bare (110)-oriented tantalum surface, surface Ta atom (bonded to 10 Ta, and to 3 C of the adsorbate; 0.1 Å below the adsorbate-free surface's top heavy atom) beside reacted hexafluorobutadiene (split into 4 × F (on Ta) and C4F2 (on Ta)), adsorbed at a surface density of 0.81 × 10¹⁴ per cm²; RPBE ΔSCF on r²SCAN+rVV10 geometries (remark: its lab check passed, but had no case like this; other products may be lower); Ta 4f7/2 BE (vs. E$_{F}$, one-point calibration to experiment): 21.92 eV; ΔBE(Ta 4f7/2) vs. the substrate peak: 0.35 eV
clean c-TaN(100) with a distorted structure, surface Ta atom (bonded to 5 N, and to N of the adsorbate; 0.4 Å below the adsorbate-free surface's top heavy atom; one of 2 alike) beside intact adsorbed W(NtBu)2(NMe2)2, adsorbed at a surface density of 0.65 × 10¹⁴ per cm²; PBEsol ΔSCF on r²SCAN+rVV10 geometries (remark: its lab check passed, but had no case like this; the thin slab distorts; the surface is metastable, as it has a lower form; the slab is probably too thin, so it may be 0.4 eV off; its calibration, in a metal, may not carry over; at best metastable, as a reacted form is lower; a bond of the surface opens); Ta 4f7/2 BE (vs. E$_{F}$, one-point calibration to experiment): 23.69 eV